Formula; Space group; Theory; Computed band gap [eV]; expt.
orthorhombic AuRu₂Sc₃; Cmmm; HSE; 0.00; -
zinc-blende cadmium oxide; -; r2SCAN0; 1.87; CdO (Fm-3m): optical gap 2.5 eV